| formula | case | theory | remark | E_seg at the most stable site (reference: most stable site in bulk Rh, negative = bound) [eV] |
|---|---|---|---|---|
| fcc Rh Σ11 (113)[1-10] symmetric tilt GB with N at the boundary | solute coverage 1.19 atoms/nm² | PBEsol | the same calculation in r2SCAN missed its lab check | -0.44 |